chalcopyrite CdSiSb2, temperature: 300 by r²SCAN -> κph ∥ c (300 K, BTE, r2SCAN) 5.79 W m-1 K-1
triclinic MgNb6O16 (P1), temperature: 300 by r²SCAN -> κph ∥ c (300 K, BTE, r2SCAN) 1.95 W m-1 K-1